Computed values

Formula, Symmetry, Case, Theory, Remark, Result
reaction BC* → B* + C* on Al/Ni-terminated NiAl(110), -, -, optB88-vdW//rev-vdW-DF2, not checked against measurements, ΔE_rxn (species adsorbed separately) 0.05 eV
AlN(10-10) surface with one NH2 bonded to each topmost Al atom and one H to each topmost N atom, -, "reaction N-AlMe(OiPr)* + NH2 → N-Al(OiPr)(CH2)* + NH3 (hydrogen abstraction by a radical; following N-H* + AlMe2(OiPr) → N-AlMe(OiPr)* + CH4; the grafted Al is bonded to one N and one NH2 of the surface), 0.93 nm² cell", RPBE//r2SCAN+rVV10, not checked against measurements, "reaction energy with reactants and products at infinite separation -0.50 eV; ΔE (separated reactants → adsorbed products, before desorption) -0.48 eV; energy required to desorb the gaseous product -0.02 eV"
a-In-Ga-O (cation ratio In:Ga = 3:1), -, "In atom (bonded to 6 O; 3.62 Å from the defect) at an O vacancy (charge +2; the missing O was bonded to 2 In and 1 Ga; nearest metals In at 2.5 Å, In at 2.6 Å, Ga at 2.9 Å, Ga at 3.1 Å and In at 3.5 Å)", HSE06 on r2SCAN geometries, "such values missed their lab check, which had only other elements; a learned potential made the glass; the sign means little, as η is near 1", C_Q(¹¹⁵In) -247 MHz
beta-Si3N4, P63/m, "Si on N's site next to a vacancy of N, on the N site with 3 Si neighbours at a mean 1.74 Å and the N site with 3 Si neighbours at a mean 1.74 Å, net spin 0 μB at charge 0 and 1 μB at charge -1, in a metastable form at charge 0", r2SCAN, one charge is never the lowest (negative U); this method missed its lab check, acceptor ionization energy (0/−1) 2.21 eV; (0/−1) defect level below the bottom of the conduction band 2.78 eV
the gas-phase dissociative ionization e⁻ + iPrNH2 → CH3CHNH2 + CH3⁺ + 2 e⁻, -, parent molecule: isopropylamine, CCSD(T)//ωB97X-D3(BJ), -, 0 K thermochemical threshold energy 13.32 eV
bare Cu(111), -, "ordered monolayer of the thiol C12H26S (R-SH → RS* + ½ H2, R = dodecyl), 4.55 molecules per nm², 1 per cell", optB88-vdW on rev-vdW-DF2 geometries, this kind of calculation missed its lab check; without the metal adatoms that real thiolates bind; such changes were mostly too negative; noisy by about 0.05 eV, work-function modification Δϕ due to the coating -1.00 eV
stack of fcc copper (111) topped by MoSi2 (110) in its C11b phase, -, "listed from the bottom up, matched at 3:1 surface cells, strained by up to 1.7%, close-packed rows parallel", RPBE, the same calculation in r2SCAN missed its lab check; an idealized interface, work of adhesion between lower Cu and upper MoSi2 2.22 J m⁻²
tungsten silicide WSi2, I4/mmm, "Pt replacing W at a stacking fault with (110) fault plane, with a shift of 1/4[1-11]", r2SCAN, not checked against measurements, segregation energy at the site closest to the fault plane (negative = bound) 0.334 eV; segregation energy at the lowest-energy site near the fault (negative = bound) -0.385 eV